First-principles data

formula, symmetry, theory, result
hexagonal ScCoNi3As4, P63/mmc, r²SCAN+rVV10, net moment 0.00 μB per atom
tetragonal MgAuInSe2, I4/mmm, r²SCAN+rVV10, energy of formation -0.65 eV per atom
tetragonal BaV4O6, P4/mmm, r²SCAN, volume 11.0 Å³ per atom
hexagonal MnCoGe2, P6/mmm, r²SCAN, largest atomic moment 2.34 μB; magnetisation 0.00 T; size of the spin polarisation at Fermi level 0.00 %; lead of parallel spins over the best other order -14 meV per magnetic atom
orthorhombic VNiSi2, Pnma, r²SCAN, density 5.71 g/cm³; energy above competing phases 51 meV/atom; cohesive energy 5.14 eV/atom; states at Fermi level 0.32 per eV per atom
rhombohedral Bi3SbPo2Te4, R-3m, r²SCAN+rVV10, shear modulus 19 GPa; Young's modulus 47 GPa
trigonal Ba3Sn4Ge2, P-3m1, r²SCAN, Young's modulus 61 GPa
monoclinic NiPd3Si4, P21/m, r²SCAN, bulk modulus 167 GPa